Calculated properties

Q: What does r2SCAN+U give for AgCoAsO4 (space group I-4)?
A: The valence band effective density of states Nv at 300 K is 3.2e+20 per cm³, the energy separation to the next valence band of the same spin is 0.37 eV and the splitting between the highest spin-up and highest spin-down valence states is 0.08 eV.

Task: estimate the r2SCAN+rVV10 result for CaAgCl4 (space group #109).
Answer: valence band effective density of states Nv at 300 K 2.8e+20 per cm³, energy separation to the next valence band of the same spin 0.00 eV and splitting between the highest spin-up and highest spin-down valence states 0.36 eV

Q: What does r2SCAN+rVV10 give for Cs2KCmI6 (space group #225)?
A: The valence band effective density of states Nv at 300 K is 4.2e+20 per cm³, the energy separation to the next valence band of the same spin is 0.00 eV and the splitting between the highest spin-up and highest spin-down valence states is 0.00 eV.

Q: What does r2SCAN meta-GGA give for K2BaOsO4 (space group I-4m2)?
A: The valence band effective density of states Nv at 300 K is 1.3e+21 per cm³, the energy separation to the next valence band of the same spin is 0.00 eV and the splitting between the highest spin-up and highest spin-down valence states is 1.36 eV.